Computed values

We ran r2SCAN+rVV10 on Na3SmBr6 (R3) and found that its formation enthalpy is -1.92 eV per atom.

When Cu24P7NSe16S16 (Cm) is calculated with r2SCANh, the formation enthalpy is -0.25 eV per atom.

We ran r²SCAN on Ba2Sr(BO3)2 (C2/m) and found that its formation enthalpy is -3.05 eV per atom.

We ran HSE06 on sodium zirconate (C2/c, No. 15) and found that its formation enthalpy is -2.61 eV per atom.